Computed values

ordered MoAs0.5P1.5 [Cm, No. 8] by optB88-vdW (remark: doubtful: it includes the strain energy of another functional's geometry) => energy of mixing from MoP2 and MoAs2 in the C2/m structure 29.60 meV/atom